{"compound": "single Al adatom on Al(111) under 3% biaxial compressive strain", "method": "r²SCAN+rVV10", "shortest adatom–Al bond length at the saddle point of the hop with the lowest activation energy [Å]": 2.65, "elevation above the unadsorbed surface's outermost atom at the activated state of the easiest hop [Å]": 2.11, "adatom spin moment magnitude (Hirshfeld) at the lowest-barrier hopping saddle point [μ_B]": 0.00}